formula & symmetry & system & theory & remark & ²⁷Al Fermi contact coupling A_iso [MHz] & axial hyperfine coupling constant b of ²⁷Al with A∥ = a + 2b [MHz] \\
\hline
wurtzite AlN & P63mc & C on N's site next to a vacancy of N, charge +1, spin 1/2, about Cs symmetry, nucleus: Al with 4 N at 1.87 to 1.91 Å, 2.98 Å from the atom with the most spin, mean of 2 alike & DD-PBE0 on HSE06 geometries & rough, as it's sensitive to the k-mesh; the isotropic part lacks core polarization & 8.74 & 0.57 \\
sapphire (aluminum(III) oxide) & - & carbon interstitial (Cᵢ), charge +1, spin 1/2, about C1 symmetry, nucleus: Al with 6 O at 1.82 to 2.11 Å, 2.77 Å from the atom with the most spin & DD-PBE0 on HSE06 geometries & this charge is never the stable one; the isotropic part lacks core polarization & 27.4 & 1.81 \\